Simulation summary

At the r2SCAN+rVV10 shifted to the HSE06 gap level, C16H10O2S in P-1, No. 2 shows a refractive index in the long-wavelength limit of 1.98, an electronic contribution to the dielectric constant of 3.91, a n at 589 nm of 2.21, a birefringence Δn at long wavelengths of 0.488, an optical anisotropy Δn (589 nm) of 0.840 and an absorption threshold for vertical transitions at α = 1 μm⁻¹ of 2.42 eV.
According to r2SCAN+rVV10 shifted to the HSE06 gap, KBr·H2O in Pmma, No. 51 has a refractive index in the long-wavelength limit of 1.53, an electronic contribution to the dielectric constant of 2.34, a n at 589 nm of 1.55, a birefringence Δn at long wavelengths of 0.045, an optical anisotropy Δn (589 nm) of 0.046 and a V-number of 43.
At the r2SCAN shifted to the HSE06 gap level, NpO2(SO4) in P21/c shows a refractive index in the long-wavelength limit of 1.77, an electronic contribution to the dielectric constant of 3.12, a n at 589 nm of 1.81, a birefringence Δn at long wavelengths of 0.070, an optical anisotropy Δn (589 nm) of 0.056 and a V-number of 23.
At the r2SCAN shifted to the HSE06 gap level, NpHO in R-3m, No. 166 shows a refractive index in the long-wavelength limit of 2.66, an electronic contribution to the dielectric constant of 7.08, a n at 589 nm of 3.79, a birefringence Δn at long wavelengths of 0.204, an optical anisotropy Δn (589 nm) of 0.678 and an absorption threshold for vertical transitions at α = 1 μm⁻¹ of 1.92 eV.
According to r2SCAN+rVV10 shifted to the HSE06 gap, the strontium protactinium bromide SrPaBr6 in C2/c, No. 15 has a refractive index in the long-wavelength limit of 1.73, an electronic contribution to the dielectric constant of 3.01, a n at 589 nm of 1.76, a birefringence Δn at long wavelengths of 0.020, an optical anisotropy Δn (589 nm) of 0.021 and a V-number of 37.
According to r2SCAN shifted to the HSE06 gap, demartinite (K2SiF6) has a refractive index in the long-wavelength limit of 1.39, an electronic contribution to the dielectric constant of 1.92, a n at 589 nm of 1.39, a birefringence Δn at long wavelengths of 0.004, an optical anisotropy Δn (589 nm) of 0.004 and a V-number of 140. Measurements on K2SiF6 (hieratite, Fm-3m) find a refractive index of 1.34 (at 589 nm).
According to r2SCAN+U+rVV10 shifted to the HSE06 gap, the cesium mercury nickel chloride CsHgNiCl6 in C2, No. 5 has a refractive index in the long-wavelength limit of 2.48, an electronic contribution to the dielectric constant of 6.13, a n at 589 nm of 1.69, a birefringence Δn at long wavelengths of 1.220, an optical anisotropy Δn (589 nm) of 0.432 and an absorption threshold for vertical transitions at α = 1 μm⁻¹ of 0.84 eV.
At the r2SCAN+U shifted to the HSE06 gap level, the iron indium fluoride FeInF6 in R-3, No. 148 shows a refractive index in the long-wavelength limit of 1.52, an electronic contribution to the dielectric constant of 2.30, a n at 589 nm of 1.53, a birefringence Δn at long wavelengths of 0.007, an optical anisotropy Δn (589 nm) of 0.008 and a V-number of 47.
At the r2SCAN+rVV10 shifted to the HSE06 gap level, Pb(PF6)F in P-1, No. 2 shows a refractive index in the long-wavelength limit of 1.59, an electronic contribution to the dielectric constant of 2.54, a n at 589 nm of 1.61, a birefringence Δn at long wavelengths of 0.035, an optical anisotropy Δn (589 nm) of 0.037 and a V-number of 62.
At the r2SCAN shifted to the HSE06 gap level, the rubidium cadmium tin fluoride Rb3Cd2SnF9 in P-3m1, No. 164 shows a refractive index in the long-wavelength limit of 1.62, an electronic contribution to the dielectric constant of 2.61, a n at 589 nm of 1.65, a birefringence Δn at long wavelengths of 0.004, an optical anisotropy Δn (589 nm) of 0.004 and a V-number of 21.
At the r2SCAN shifted to the HSE06 gap level, SrCu2GeS4 in C2, No. 5 shows a refractive index in the long-wavelength limit of 2.45, an electronic contribution to the dielectric constant of 5.99, a n at 589 nm of 2.63, a birefringence Δn at long wavelengths of 0.282, an optical anisotropy Δn (589 nm) of 0.372 and an absorption threshold for vertical transitions at α = 1 μm⁻¹ of 2.87 eV.
According to r2SCAN+rVV10 shifted to the HSE06 gap, the barium tin phosphide Ba3Sn2P4 in P21/c, No. 14 has a refractive index in the long-wavelength limit of 3.02, an electronic contribution to the dielectric constant of 9.10, a n at 589 nm of 3.86, a birefringence Δn at long wavelengths of 0.134, an optical anisotropy Δn (589 nm) of 0.186 and an absorption threshold for vertical transitions at α = 1 μm⁻¹ of 1.67 eV.
At the r2SCAN shifted to the HSE06 gap level, La3NbO4S3 in Pna21 shows a refractive index in the long-wavelength limit of 2.39, an electronic contribution to the dielectric constant of 5.71, a n at 589 nm of 2.50, a birefringence Δn at long wavelengths of 0.042, an optical anisotropy Δn (589 nm) of 0.057 and a V-number of 17.
At the r2SCAN+rVV10 shifted to the HSE06 gap level, CaYAgTe2S in Cmcm shows a refractive index in the long-wavelength limit of 2.86, an electronic contribution to the dielectric constant of 8.16, a n at 589 nm of 3.36, a birefringence Δn at long wavelengths of 0.179, an optical anisotropy Δn (589 nm) of 0.453 and an absorption threshold for vertical transitions at α = 1 μm⁻¹ of 2.04 eV.
At the r2SCAN shifted to the HSE06 gap level, cubic Sr2MgWO6 shows a refractive index in the long-wavelength limit of 2.04, an electronic contribution to the dielectric constant of 4.17, a n at 589 nm of 2.10, a V-number of 26, an absorption threshold for vertical transitions at α = 1 μm⁻¹ of 4.57 eV and a calculated absorption threshold measured from the band-gap energy of 0.24 eV.
At the r2SCAN+U shifted to the HSE06 gap level, Mn2PuO6 in Pnnm shows a refractive index in the long-wavelength limit of 2.77, an electronic contribution to the dielectric constant of 7.68, a n at 589 nm of 2.79, a birefringence Δn at long wavelengths of 0.501, an optical anisotropy Δn (589 nm) of 1.027 and an absorption threshold for vertical transitions at α = 1 μm⁻¹ of 1.27 eV.
At the r2SCAN shifted to the HSE06 gap level, Na2TlInS4 in P2/m shows a refractive index in the long-wavelength limit of 2.50, an electronic contribution to the dielectric constant of 6.26, a n at 589 nm of 2.77, a birefringence Δn at long wavelengths of 0.147, an optical anisotropy Δn (589 nm) of 0.229 and an absorption threshold for vertical transitions at α = 1 μm⁻¹ of 2.20 eV.
According to r2SCAN shifted to the HSE06 gap, LiCe(BH4)3Cl in I-43m, No. 217 has a refractive index in the long-wavelength limit of 1.55, an electronic contribution to the dielectric constant of 2.41, a n at 589 nm of 1.57, a V-number of 66, an absorption threshold for vertical transitions at α = 1 μm⁻¹ of 4.65 eV and a calculated absorption threshold measured from the band-gap energy of 0.07 eV.
At the r2SCAN shifted to the HSE06 gap level, Sc2W3O12 in Pbcn shows a refractive index in the long-wavelength limit of 1.78, an electronic contribution to the dielectric constant of 3.17, a n at 589 nm of 1.81, a birefringence Δn at long wavelengths of 0.009, an optical anisotropy Δn (589 nm) of 0.009 and a V-number of 34.
At the r2SCAN shifted to the HSE06 gap with spin–orbit coupling level, LiAcTh2N4 in Cmcm shows a refractive index in the long-wavelength limit of 2.62, an electronic contribution to the dielectric constant of 6.88, a n at 589 nm of 2.84, a birefringence Δn at long wavelengths of 0.149, an optical anisotropy Δn (589 nm) of 0.248 and an absorption threshold for vertical transitions at α = 1 μm⁻¹ of 2.01 eV.
At the r2SCAN shifted to the HSE06 gap level, the rubidium chromium selenide RbCr3Se3 in P63/m, No. 176 shows a refractive index in the long-wavelength limit of 2.69, an electronic contribution to the dielectric constant of 7.22, a n at 589 nm of 2.46, a birefringence Δn at long wavelengths of 0.419, an optical anisotropy Δn (589 nm) of 0.485 and an absorption threshold for vertical transitions at α = 1 μm⁻¹ of 1.67 eV.
According to r2SCAN shifted to the HSE06 gap, Dy2Te4SO14 in P-1, No. 2 has a refractive index in the long-wavelength limit of 1.96, an electronic contribution to the dielectric constant of 3.86, a n at 589 nm of 2.01, a birefringence Δn at long wavelengths of 0.106, an optical anisotropy Δn (589 nm) of 0.117 and a V-number of 32.
According to r2SCAN shifted to the HSE06 gap, SiO2 in Cm has a refractive index in the long-wavelength limit of 1.37, an electronic contribution to the dielectric constant of 1.89, a n at 589 nm of 1.38, a birefringence Δn at long wavelengths of 0.001, an optical anisotropy Δn (589 nm) of 0.001 and a V-number of 87. As measured, SiO2 (amorphous) has an electronic permittivity of 2.25. As measured, SiO2 (quartz (amethyst), P3121) has a size of the birefringence of 0.009 (single crystal). As measured, SiO2 (quartz, P3121) has a refractive index of 1.553 (at 589.3 nm, 293 K).
At the r2SCAN+rVV10 shifted to the HSE06 gap level, RbAgMgS2 in Cmme shows a refractive index in the long-wavelength limit of 2.09, an electronic contribution to the dielectric constant of 4.38, a n at 589 nm of 2.18, a birefringence Δn at long wavelengths of 0.060, an optical anisotropy Δn (589 nm) of 0.071 and a V-number of 16.
At the r2SCAN shifted to the HSE06 gap with spin–orbit coupling level, Rb4PbBr6 in R-3c shows a refractive index in the long-wavelength limit of 1.81, an electronic contribution to the dielectric constant of 3.27, a n at 589 nm of 1.87, a birefringence Δn at long wavelengths of 0.006, an optical anisotropy Δn (589 nm) of 0.006 and a V-number of 18.
According to r2SCAN shifted to the HSE06 gap, Pb2O3 in Pmn21 has a refractive index in the long-wavelength limit of 2.75, an electronic contribution to the dielectric constant of 7.57, a n at 589 nm of 3.22, a birefringence Δn at long wavelengths of 0.178, an optical anisotropy Δn (589 nm) of 0.925 and an absorption threshold for vertical transitions at α = 1 μm⁻¹ of 1.37 eV.
According to r2SCAN+rVV10 shifted to the HSE06 gap, Li3Pm2YTe6 in C2/m has a refractive index in the long-wavelength limit of 2.78, an electronic contribution to the dielectric constant of 7.73, a n at 589 nm of 3.21, a birefringence Δn at long wavelengths of 0.120, an optical anisotropy Δn (589 nm) of 0.237 and an absorption threshold for vertical transitions at α = 1 μm⁻¹ of 2.68 eV.
At the r2SCAN shifted to the HSE06 gap level, Y3AgSnS7 in P63 shows a refractive index in the long-wavelength limit of 2.62, an electronic contribution to the dielectric constant of 6.87, a n at 589 nm of 2.80, a birefringence Δn at long wavelengths of 0.064, an optical anisotropy Δn (589 nm) of 0.077 and an absorption threshold for vertical transitions at α = 1 μm⁻¹ of 2.77 eV.
At the r2SCAN shifted to the HSE06 gap level, the sodium copper aluminum phosphide Na2CuAlP2 in Ibam, No. 72 shows a refractive index in the long-wavelength limit of 2.81, an electronic contribution to the dielectric constant of 7.90, a n at 589 nm of 3.17, a birefringence Δn at long wavelengths of 0.207, an optical anisotropy Δn (589 nm) of 0.348 and an absorption threshold for vertical transitions at α = 1 μm⁻¹ of 2.50 eV.
At the r2SCAN+rVV10 shifted to the HSE06 gap level, the cesium holmium cobalt selenide CsHoCoSe3 in Cmcm, No. 63 shows a refractive index in the long-wavelength limit of 2.32, an electronic contribution to the dielectric constant of 5.37, a n at 589 nm of 2.56, a birefringence Δn at long wavelengths of 0.259, an optical anisotropy Δn (589 nm) of 0.478 and an absorption threshold for vertical transitions at α = 1 μm⁻¹ of 2.30 eV.
At the r2SCAN shifted to the HSE06 gap level, NaAlSeS in Cc, No. 9 shows a refractive index in the long-wavelength limit of 2.06, an electronic contribution to the dielectric constant of 4.23, a n at 589 nm of 2.13, a birefringence Δn at long wavelengths of 0.058, an optical anisotropy Δn (589 nm) of 0.065 and a V-number of 20.
At the r2SCAN shifted to the HSE06 gap level, 4H-ZnS in P63mc shows a refractive index in the long-wavelength limit of 2.28, an electronic contribution to the dielectric constant of 5.20, a n at 589 nm of 2.37, a birefringence Δn at long wavelengths of 0.009, an optical anisotropy Δn (589 nm) of 0.010 and a V-number of 20. Experimentally, ZnS (phase not stated) has a refractive index of 2.36 (Ag-activated scintillator) and an electronic permittivity of 5.17. Experimentally, ZnS (wurtzite, P63mc) has a size of the birefringence of 0.004 (single crystal, at 1400 nm).